DFT results

| formula | symmetry | system | theory | remark | result | observed |
|---|---|---|---|---|---|---|
| hexagonal ordered InTe₀.₅Se₀.₅ | P6̄m2, no. 187 | - | r2SCAN+D3(BJ) | - | lattice constant a 4.174 Å; lattice constant c 17.32 Å | - |
| triclinic SeS₂ | P1, no. 1 | In substitutional on Se (site 1 of 2), 1/12 substitution | rVV10 | - | lattice constant a 4.412 Å; lattice constant b 6.338 Å; lattice constant c 6.123 Å; mean distance from the doped site to its 2 nearest neighbours 2.761 Å; change in volume per atom -1.799 % | - |
| Si5CGe4 | I-4 | - | DFT (r2SCAN) | - | lattice constant a 8.345 Å; lattice constant c 5.303 Å | - |
| monoclinic CsBC₂F₈ | P2₁/m, no. 11 | Br substitutional on F (site 2 of 5), 1/16 substitution | DFT (r2SCAN) | - | lattice constant a 6.044 Å; lattice constant b 7.461 Å; lattice constant c 8.469 Å; mean distance from the doped site to its nearest neighbour 1.973 Å; change in volume per atom 7.843 % | - |
| Cd6Zn2SSe7 | P3m1 | - | hybrid DFT (HSE06) | - | lattice constant a 4.236 Å; lattice constant c 27.87 Å | - |
| tetragonal V₂SiO₅ | I4₁/amd, no. 141 | Cd substitutional on vanadium, 1/8 substitution | DFT (r2SCAN) | - | lattice constant a 5.390 Å; lattice constant c 12.46 Å; mean distance from the doped site to its 6 nearest neighbours 2.250 Å; change in volume per atom 1.321 % | - |
| Ba3CaTa2O9 | P-3m1 | S substituting for O (next to 1 Ta), 3.7% S | hybrid DFT (HSE06) | - | lattice constant a 5.971 Å; lattice constant c 7.387 Å; mean distance from the doped site to its nearest neighbour 2.392 Å; change in volume per atom 2.842 % | - |
| Ba2HoSbO6 | Fm-3m | Hf substituting for Sb, 1 in 4 | DFT (PBEsol) | not the ground state; doubtful | lattice constant a 8.398 Å; mean distance from the doped site to its 6 nearest neighbours 2.061 Å; change in volume per atom 0.178 % | - |
| rhombohedral TiSn₃S₆Se₂ | R3̄m, no. 166 | Sb substitutional on Se, 1/4 substitution | DFT (r2SCAN) | - | lattice constant a 7.627 Å; lattice constant c 17.30 Å; mean distance from the doped site to its 3 nearest neighbours 2.908 Å; change in volume per atom 1.605 % | - |
| tetragonal Ta₄NbGe₃ | I4/mcm, no. 140 | - | DFT (r2SCAN) | - | lattice constant a 10.13 Å; lattice constant c 5.136 Å; density 13.03 g/cm³; mean distance to the nearest neighbour 2.651 Å; shortest distance between two atoms 2.568 Å | - |
| monoclinic Cd₂Hg₄Se₃Te₃ | Cm, no. 8 | - | DFT (r2SCAN) | - | lattice constant a 7.792 Å; lattice constant b 13.51 Å; lattice constant c 7.796 Å | - |
| trigonal Hf₂TaNb₃N₆ | P3m1, no. 156 | Zr substitutional on Hf (site 1 of 2), 1/8 substitution | DFT (r2SCAN) | - | lattice constant a 3.020 Å; lattice constant c 16.64 Å; mean distance from the doped site to its 6 nearest neighbours 2.258 Å; change in volume per atom 0.140 % | - |
| rhombohedral La₈AsTe₄S₃ | R3̄m, no. 166 | Br substitutional on S, 1/6 substitution | DFT (r2SCAN) | - | lattice constant a 8.760 Å; lattice constant c 22.03 Å; mean distance from the doped site to its 6 nearest neighbours 3.121 Å; change in volume per atom 0.774 % | - |
| tetragonal AgInS₂ | - | Ga substitutional on Ag, 1/8 substitution | DFT (r2SCAN) | - | lattice constant a 5.965 Å; lattice constant c 11.28 Å; mean distance from the doped site to its 4 nearest neighbours 2.736 Å; change in volume per atom 1.834 % | - |
| orthorhombic Na₅MoNO₄ | Cmcm, no. 63 | P substitutional on N, 1/4 substitution | hybrid DFT (HSE06) | - | lattice constant a 9.856 Å; lattice constant b 5.917 Å; lattice constant c 10.61 Å; mean distance from the doped site to its nearest neighbour 2.207 Å; change in volume per atom 2.464 % | - |
| trigonal Ga₈TeSe₄S₃ | P3m1, no. 156 | Sn substitutional on Ga (site 1 of 8), 1/24 substitution | r2SCAN+D3(BJ) | - | lattice constant a 3.760 Å; lattice constant c 31.91 Å; mean distance from the doped site to its 4 nearest neighbours 2.648 Å; change in volume per atom 1.395 % | - |
| tetragonal TaRuRh₂ | P4/mmm, no. 123 | - | DFT (r2SCAN) | - | lattice constant a 3.848 Å; lattice constant c 3.900 Å | - |
| trigonal WCoGe | P31m, no. 157 | As substitutional on Ge (9-fold site), 1/9 substitution | DFT (r2SCAN) | - | lattice constant a 6.015 Å; lattice constant c 3.828 Å; mean distance from the doped site to its 9 nearest neighbours 2.455 Å; change in volume per atom -0.110 % | - |
| rhombohedral Nb₂CuAl₃ | R3̄m, no. 166 | Si substitutional on Al, 1/12 substitution | DFT (r2SCAN) | - | lattice constant a 5.113 Å; lattice constant c 11.86 Å; mean distance from the doped site to its 6 nearest neighbours 2.511 Å; change in volume per atom -1.010 % | - |
| Ge8SSe6Te | Pm | Ga substituting for Ge (site 1 of 8), 1 in 16 | r2SCAN+rVV10 | - | lattice constant a 8.841 Å; lattice constant b 3.841 Å; lattice constant c 11.18 Å; mean distance from the doped site to its 3 nearest neighbours 2.654 Å; change in volume per atom -0.832 % | - |
| tetragonal Ni₈Sb | I4/mmm, no. 139 | - | DFT (r2SCAN) | - | lattice constant a 7.553 Å; lattice constant c 3.605 Å; density 9.548 g/cm³; mean distance to the nearest neighbour 2.446 Å; shortest distance between two atoms 2.408 Å | - |
| CaC₂-III | - | Si substitutional on C (4-fold site), 1/48 substitution | hybrid DFT (HSE06) | - | lattice constant a 7.257 Å; lattice constant b 3.842 Å; lattice constant c 7.409 Å; mean distance from the doped site to its nearest neighbour 1.666 Å; change in volume per atom 1.143 % | - |
| monoclinic ScBi₂SbSe₆ | Cm, no. 8 | - | HSE06+D3 | - | lattice constant a 19.67 Å; lattice constant b 4.012 Å; lattice constant c 7.044 Å; density 6.364 g/cm³; mean distance to the nearest neighbour 2.745 Å; β of the conventional cell 96.47 ° | - |
| Ca2Zn4AlGe3 | P-4m2 | Ni substituting for Zn (site 3 of 3), 1 in 16 | DFT (r2SCAN) | - | lattice constant a 4.135 Å; lattice constant c 10.89 Å; mean distance from the doped site to its 5 nearest neighbours 2.393 Å; change in volume per atom -1.406 % | - |
| hexagonal PtAu₃ | P6̄m2, no. 187 | Ag substitutional on Pt, 1/9 substitution | DFT (r2SCAN) | - | lattice constant a 2.844 Å; lattice constant c 9.707 Å; mean distance from the doped site to its 12 nearest neighbours 2.881 Å; change in volume per atom 0.398 % | - |
| tetragonal Ba₃Sn₂O₇ | I4/mmm, no. 139 | Bi substitutional on Sn, 1/4 substitution | DFT (r2SCAN) | - | lattice constant a 4.208 Å; lattice constant c 21.73 Å; mean distance from the doped site to its 6 nearest neighbours 2.180 Å; change in volume per atom 3.727 % | - |
| awaruite (Ni₃Fe) | - | In substitutional on Ni, 1/24 substitution | DFT (r2SCAN) | - | lattice constant a 3.546 Å; mean distance from the doped site to its 12 nearest neighbours 2.594 Å; change in volume per atom 2.730 % | - |
| hexagonal LiO | P6̄m2, no. 187 | - | hybrid DFT (HSE06) | - | lattice constant a 3.101 Å; lattice constant c 3.941 Å; density 2.322 g/cm³; mean distance to the nearest neighbour 1.774 Å; shortest distance between two atoms 1.494 Å | LiO (P63/mmc): density = 2.31 g/cm³ |
| rhombohedral Gd₃YO₆ | R3̄, no. 148 | Ti substitutional on Y (site 2 of 2), 1/4 substitution | DFT (PBEsol) | - | lattice constant a 9.563 Å; lattice constant c 11.33 Å; mean distance from the doped site to its 6 nearest neighbours 2.068 Å; change in volume per atom -1.943 % | - |
| tetragonal Ni₂AuIn | I4̄m2, no. 119 | - | DFT (r2SCAN) | - | lattice constant a 3.836 Å; lattice constant c 7.857 Å; density 12.33 g/cm³; mean distance to the nearest neighbour 2.713 Å; shortest distance between two atoms 2.713 Å | - |
| hexagonal Zr₄GaPN₂ | P6̄m2, no. 187 | O substitutional on N, 1/8 substitution | DFT (r2SCAN) | - | lattice constant a 3.347 Å; lattice constant c 12.94 Å; mean distance from the doped site to its 6 nearest neighbours 2.333 Å; change in volume per atom -0.016 % | - |
| hexagonal Ba₃Sr₃As₄P₂ | P6̄2m, no. 189 | La substitutional on Ba, 1/9 substitution | DFT (r2SCAN) | - | lattice constant a 8.346 Å; lattice constant c 6.420 Å; mean distance from the doped site to its 6 nearest neighbours 3.110 Å; change in volume per atom -1.458 % | - |